Calculated properties

Formula & Functional & Remark & Structural energy difference ΔE relative to the bcc phase [meV/atom] \\
\hline
fcc elemental tantalum & r²SCAN+SOC & doubtful: it includes the strain energy of another functional's geometry & 234.9 \\